Q: What does r2SCAN give for Y₁₇InIr₆O₃₆(001) [P1, No. 1] (remark: may be polar)?
A: The surface energy is 1.34 J/m2.

Q: What does r2SCAN give for the (101) surface of LiAg3Cu4Al8Te16 [I-4] (remark: may be polar)?
A: The surface energy is 0.54 J/m2.

Q: What does r2SCAN give for Ti₄Ni₄Si₇(312) [I4/mmm, No. 139] (treated as non-magnetic)?
A: The surface energy is 1.92 J/m2.

Q: What does r2SCAN give for the (010) surface of SrAg2In2 [Pnma]?
A: The surface energy is 0.78 J/m2.

Q: What does r2SCAN give for CuCd₂AlS₄(102) [I4̄2m, No. 121]?
A: The surface energy is 0.55 J/m2.

Q: What does r2SCAN give for the (110) surface of ZnSiSb2 [I-42d]?
A: The surface energy is 0.62 J/m2.

Q: What does r2SCAN give for K₂SrCdSb₂(010) [Pmc2₁, No. 26]?
A: The surface energy is 0.26 J/m2.

Q: What does r2SCAN+U+rVV10 give for the (010) surface of LaNi₄(AsO₃)(AsO₅)(AsO₄) [P1, No. 1] (remark: may be polar)?
A: The surface energy is 0.95 J/m2.

Q: What does r2SCAN give for Sc₂Ir₆B(311) [Fm3̄m, No. 225]?
A: The surface energy is 2.86 J/m2.

Q: What does r2SCAN+rVV10 give for the (118) surface of Be5Te3Se2 [I-4m2]?
A: The surface energy is 0.69 J/m2.

Task: estimate the r2SCAN+rVV10 result for the (110) surface of Cu2HgGeTeSe3 [Cm].
Answer: surface energy 0.50 J/m2

Q: What does r2SCAN give for Cd₃BeS₄(102) [I4̄2m, No. 121]?
A: The surface energy is 0.48 J/m2.

Task: estimate the r2SCAN result for Ca₃CoC₄(311) [C2/m, No. 12] (treated as non-magnetic).
Answer: surface energy 0.97 J/m2

Q: What does r2SCAN+rVV10 give for Hf₇WN₈(100) [Fm3̄m, No. 225]?
A: The surface energy is 1.91 J/m2.

Q: What does r2SCAN+rVV10 give for Cs₂MgTe₂(010) [Ibam, No. 72]?
A: The surface energy is 0.18 J/m2.

Task: estimate the r2SCAN result for Nd₃Si₆N₁₁(110) [P4bm, No. 100].
Answer: surface energy 2.35 J/m2

Task: estimate the r2SCAN result for the (213) surface of Ce3GeO8 [I-42m].
Answer: surface energy 1.12 J/m2

Q: What does r2SCAN give for HoGaO₃(140) [Pnma, No. 62]?
A: The surface energy is 1.63 J/m2.

Q: What does r2SCAN give for HfZr₂N₂(010) [C2/m, No. 12]?
A: The surface energy is 1.65 J/m2.

Q: What does r2SCAN give for Y₂RhZn(101) [P2₁/m, No. 11]?
A: The surface energy is 1.13 J/m2.

Q: What does r2SCAN give for the (100) surface of MgHg2Cd2Te5 [I-4m2]?
A: The surface energy is 0.24 J/m2.

Task: estimate the r2SCAN result for the (0001) surface of Pb2ZnMnO6 [R3].
Answer: surface energy 0.13 J/m2

Task: estimate the r2SCAN+rVV10 result for Rb₃Bi₂I₆Cl₃(0001) [P3̄m1, No. 164].
Answer: surface energy 0.09 J/m2

Task: estimate the r2SCAN result for YPd(110) [Pm3̄m, No. 221].
Answer: surface energy 1.10 J/m2